r2SCAN-D4/SMD//B3LYP-D4 run on aqueous cleavage of the Si-Si bond of Si(OSiH3)(SiH3)2-SiH3 (a cluster model of silicon under its native oxide) by water, associative mechanism, in pure water, 3 extra water molecules treated explicitly (remark: this method missed its lab check; the change with temperature is unreliable; a lower path may exist) finished: log10 of the reaction rate per bond in 1/s from the Eyring equation for pure water at 80 °C = -4.3, log10 of the reaction rate per bond in 1/s from the Eyring equation for pure water at 160 °C = -2.7
B2GP-PLYP-D3(BJ)//ωB97X-D3(BJ) run on gas-phase ion-pair dissociation e⁻ + TiH₂Cl → TiHCl⁺ + H⁻ + e⁻ (remark: not checked against measurements) finished: thermochemical reaction threshold ΔE(0 K) = 9.75 eV
r2SCAN ΔSCF on r2SCAN+rVV10 geometries run on amorphous Si3N4 with 4.3 NH2 and 4.3 NH per nm², surface Si atom (bonded to 4 N; 3.6 Å below the adsorbate-free surface's top heavy atom) beside intact adsorbed Zr(NMe2)4, coverage 0.86 per nm² (remark: its lab check passed, but had no case like this; one small patch, and a learned potential made the glass; the surface is metastable, as it has a lower form; partly dissociated, with a bond stretched by over 18%; a bond of the surface opens) finished: Si 2p3/2 binding energy (referenced to the vacuum level of the adsorbate-free surface, calibrated to one measured line) = 105.32 eV, silicon 2p3/2 core-electron binding energy shift (ΔCEBE) from the same level in the substrate = 0.09 eV, Si 2p3/2 core-level shift excluding final-state screening, relative to the same line of the substrate = 0.16 eV, final-state relaxation term in BE(Si 2p3/2) − BE(substrate Si 2p3/2) = -0.07 eV
r2SCAN+rVV10 run on HF adsorbed on fluorinated MgO(111), with 13.1 bridging F per nm², associative (non-dissociative) adsorption at 1.09 nm⁻² finished: minimum H···F distance of the F–H···F hydrogen bonds donated by the adsorbate = 1.82 Å, largest Δd(F-H) on adsorption = 0.006 Å
scalar-relativistic r2SCAN run on two-atom system of uncharged Na and Re in free space, lowest state found, a positive value means Re is the positive end of the dipole finished: dipole moment with the atoms 2 Å apart = -3.77 D, dipole moment with the atoms 2.2 Å apart = -4.01 D, dipole moment with the atoms 2.4 Å apart = -4.32 D, dipole moment with the atoms 2.6 Å apart = -4.67 D
rev-vdW-DF2 run on interstitial Si atom in the subsurface layers of the Al/Sc-terminated Al₃Sc(111) slab, 1.1 silicon atoms per nm², in the most stable of the sites lying 2.15 to 4.3 Å under the surface (remark: a host atom moved far off its site; metastable, as a structure with a displaced host atom lies over 1 eV lower) finished: Si vib. freq. (fixed host, min. of 3 modes) = 277 cm^-1, middle of the three vibrational frequencies of Si (host atoms fixed) = 278 cm^-1, highest of the three vibrational frequencies of Si (host atoms fixed) = 354 cm^-1
r2SCAN+rVV10//rev-vdW-DF2 run on CH₂NH₂(ads) on nitrogen-terminated ε-TaN(10-11) (remark: the same calculation in rev-vdW-DF2 missed its lab check) finished: formation energy relative to CH₄(g), NH₃(g) and H₂(g) = -0.64 eV
r2SCAN+rVV10 run on Y-substituted Pbca Hf₀.₅Zr₀.₅O₂ (antipolar orthorhombic), Y/(all cations) = 6.25%, compensating O vacancy site fraction = 1.56%, epitaxially strained to the (001) plane of the polar phase at -2% biaxial strain, in its own lowest-energy orientation, single Hf₁₅Zr₁₅Y₂O₆₃ SQS (remark: not checked against measurements) finished: smallest pseudocubic lattice constant = 4.954 Å, intermediate pseudocubic lattice constant = 5.157 Å, largest of the three pseudocubic cell lengths = 5.263 Å
ωB97X-D3(BJ) run on gaseous CHCl=CHCl⁺, doublet, cation of: (Z)-1,2-dichloroethylene (remark: the ion is twisted about the double bond) finished: zero point energy (ZPE) = 0.934 eV, lowest harmonic frequency = 166 cm^-1, highest normal-mode frequency (harmonic) = 3212 cm^-1
PBEsol run on lithium niobium oxide (LiNbO₃) (R3c), LiNbO₃-type phase, stretched in the [10-11] direction under uniaxial stress conditions finished: σ_true at 1% tensile strain = 1.68 GPa, σ_true at 2.5% tensile strain = 4.06 GPa, σ_true at 5% tensile strain = 7.45 GPa, σ_true at 7.5% tensile strain = 9.69 GPa, σ_true at 8.8% tensile strain = 9.87 GPa
r²SCAN run on single water molecule incorporated molecularly or as two hydroxyl groups in amorphous InGaZnO₄ with a low density of 5.53 g cm⁻³, at a site beside a void where it rests at charge 0 as two hydroxyls, with O bonded to Zn at 1.92 Å, In at 2.13 Å, and O bonded to Zn at 1.89 Å, Zn at 1.93 Å (remark: a learned potential made the glass; not checked against measurements, and a related check on crystals missed; one site in one model) finished: energy of two hydroxyls relative to the intact molecule = -0.32 eV
ωB97M-V//ωB97X-D3(BJ) run on gas-phase ion-pair dissociation e⁻ + MoCl₃ → MoCl₂⁺ + Cl⁻ + e⁻ (remark: not checked against measurements) finished: thermochemical reaction threshold ΔE(0 K) = 9.04 eV